{"formula": "clean GaP(110) surface", "case": "reaction H2Se(g) → SeH* + H* (dissociative adsorption; SeH goes to the Ga atom and H to the P atom) at two bonded surface atoms (bare Ga and bare P), 1.25 nm² supercell", "xc": "r²SCAN+rVV10", "final length of the Se-Ga bond formed in the reaction [Å]": 2.36, "final length of the H-P bond formed in the reaction [Å]": 1.41}
{"formula": "clean GaAs(110) surface", "case": "reaction H2Se(g) → SeH* + H* (dissociative adsorption; SeH goes to the Ga atom and H to the As atom) at two bonded surface atoms (bare Ga and bare As), 1.35 nm² surface cell", "xc": "r²SCAN+rVV10", "Se–Ga distance for the bond formed in the reaction, in the product [Å]": 2.36, "H–As distance for the bond formed in the reaction, in the product [Å]": 1.51}